DFT results

Compound & Space group & Case & Method & Remark & Result \\
\hline
4H-silicon carbide & - & vanadium substituting for Si complexed with the Si vacancy & HSE06 & V_Si–v_Si(+1) can rearrange into a lower defect; V_Si–v_Si(0) can rearrange into a lower defect; V_Si–v_Si can rearrange into a lower defect & transition level above valence band (+1/0) 0.11 eV; transition level below conduction band (+1/0) 3.03 eV \\
BaSi7N10 & Pc, no. 7 & S substituting for N, site at 0.22 0.16 0.34, multiplicity 2, Wyckoff letter a & r2SCAN with HSE06 band edges & further charges may be stable & transition level above valence band (+1/0) 4.04 eV; transition level below conduction band (+1/0) 1.23 eV; transition level above valence band (0/-1) 4.26 eV; transition level below conduction band (0/-1) 1.01 eV \\